| compound | symmetry | system | method | result |
|---|---|---|---|---|
| NbWSSe3 | Pmm2 | Ta substituting for Nb (next to 4 S and 2 Se), 1 in 4 | rVV10 | density of states within about 0.4 eV of the Fermi level 0.435 states/eV per atom |
| Sr2TiTaO6 | P4/mmm | Hf substituting for Ti, 1 in 4 | DFT-PBE | density of states within about 0.4 eV of the Fermi level 0.212 states/eV per atom |
| BaTiGe | P4/nmm | indium substituting for germanium (InGe), 25% In doping, -1.6% biaxial strain in the (001) plane | DFT-r2SCAN | density of states within about 0.4 eV of the Fermi level 1.111 states/eV per atom |
| SrCu5 | P6/mmm | neutral strontium-site vacancy (VSr), (0001)-oriented, in-plane biaxial strain of +3%, supercell size 36 atoms | revPBE+D3(BJ) | density of states within about 0.4 eV of the Fermi level 0.375 states/eV per atom |
| CuAu7 | Fm-3m | Mn substituting for Cu, 1 in 4 | DFT-PBE | density of states within about 0.4 eV of the Fermi level 0.330 states/eV per atom; spin polarisation near the Fermi level -8.09 %; net spin moment of the cell 4.694 μB; largest spin moment on one atom 4.241 μB |
| VNbO4 | P-421m | - | DFT-PBEsol | density of states within about 0.4 eV of the Fermi level 0.380 states/eV per atom; spin polarisation near the Fermi level 74.80 %; largest spin moment on one atom 1.613 μB |
| TiSeS | P-3m1 | - | optB88-vdW | density of states within about 0.4 eV of the Fermi level 0.271 states/eV per atom |
| Nb4WCN4 | P3m1 | neutral N vacancy (site 3 of 4), 40-atom cell | r2SCAN+rVV10 | density of states within about 0.4 eV of the Fermi level 0.306 states/eV per atom |
| orthorhombic PtSi | - | gold substituting for platinum (AuPt), on 1 of 16 sublattice sites | DFT-r2SCAN | density of states within about 0.4 eV of the Fermi level 0.243 states/eV per atom |
| Ca2Pd3Ge | R-3m | - | vdW-DF-C09 | density of states within about 0.4 eV of the Fermi level 0.351 states/eV per atom |
| NiAs-type CrTe (11-20) surface | P63/mmc | 8.2 Å thick | DFT-PBE | density of states within about 0.4 eV of the Fermi level 0.513 states/eV per atom; spin polarisation near the Fermi level 66.81 %; largest spin moment on one atom 3.462 μB |
| PtCuAl4 | Cmme | - | DFT-PBE | density of states within about 0.4 eV of the Fermi level 0.381 states/eV per atom |